Calculated properties

Task: estimate the DFT-HSE06 result for the SrAs(10-10) surface in #189 (top layer Sr, then 2 As, Sr and Sr2As2, from the bulk band edges).
Answer: electron affinity 2.67 eV

Task: estimate the r2SCAN+rVV10 result for the K3DyAs2S8(11-1) surface in #15 (top layer half a layer of K, then K and S, from the bulk band edges) (remark: 4f levels left out).
Answer: electron affinity 2.46 eV

Q: What does DFT-r2SCAN give for the HfTiO4(101) surface in #119 (top layer O, then Hf, from the bulk band edges)?
A: The electron affinity is 3.68 eV.

Q: What does DFT-HSE06 give for the DyAgSe2(001) surface in #19 (top layer Se, then DyAg, Se and Se, from the bulk band edges) (remark: 4f levels left out)?
A: The electron affinity is 4.29 eV.

Q: What does DFT-HSE06 give for the (001) surface of Na2Li2B2O5 in Cmcm (ending in half a plane of Na over Li, from the bulk band edges)?
A: The electron affinity is -1.25 eV.

Task: estimate the DFT-HSE06 result for the Ag2AlBS4(101) surface in #82 (top layer S, then B, from the bulk band edges).
Answer: electron affinity 3.50 eV

Task: estimate the DFT-r2SCAN result for the GaMo4Te4Se4(311) surface in #216 (top layer Mo, then 2 Se and Mo, from the bulk band edges).
Answer: electron affinity 3.92 eV

Q: What does DFT-HSE06 give for the Ba5ZrN4F2(100) surface in #38 (top layer BaF2, then Ba2N, from the bulk band edges) (remark: The ionisation energy lies outside the usual range, so it may be wrong)?
A: The electron affinity is 0.20 eV.

Task: estimate the DFT-HSE06 result for the Pr2TiO5(110) surface in #62 (top layer half a layer of O, then Pr, Pr, Ti, 3 O, 3 O, Ti, Pr, Pr, 4 O and Pr, from the bulk band edges) (remark: 4f levels left out).
Answer: electron affinity 1.37 eV

Q: What does DFT-HSE06 give for the CaWF5(11-2) surface in #15 (top layer 2 F, then F, from the bulk band edges)?
A: The electron affinity is 2.14 eV.

Q: What does DFT-r2SCAN give for the Mg3ZnO4(010) surface in #65 (top layer Mg2O2, then MgZnO2, from the bulk band edges)?
A: The electron affinity is 0.96 eV.

Task: estimate the DFT-HSE06 result for the (121) surface of Mg3VO4 in P2/c (ending in Mg3VO4 over Mg3VO4, from the bulk band edges).
Answer: electron affinity -0.43 eV

Task: estimate the DFT-HSE06 result for the Ge5Si11(010) surface in #1 (top layer Ge, then Si and Si, from the bulk band edges).
Answer: electron affinity 4.08 eV

Task: estimate the DFT-r2SCAN result for the 6H-BaTiO3(10-10) surface (top layer 2 O, then Ba2Ti2O2, from the bulk band edges).
Answer: electron affinity 2.61 eV
Experiment gives BaTiO3 (P4mm) an electron affinity of 3.82 eV.

Q: What does DFT-HSE06 give for the β-V2O5(102) surface (top layer O, then V, O, O, O, 2 O, 2 V, 2 O, V and O, from the bulk band edges)?
A: The electron affinity is 6.62 eV.
In the lab, V2O5 (Pmmn) shows an electron affinity of 6.46 eV.

Task: estimate the DFT-HSE06 result for the Ba2LaTaO6(001) surface in #14 (top layer 2 O, then LaTa, from the bulk band edges).
Answer: electron affinity 0.78 eV